First-principles data

Task: estimate the PET-OMat-S (machine-learned potential) result for Ti6TaMoCu4 [I4/mmm] (remark: doubtful: the cell and its end members may not have kept one structure).
Answer: mixing energy relative to Ti3MoCu2 and Ti3TaCu2 in the P4/mmm structure 24.75 meV atom⁻¹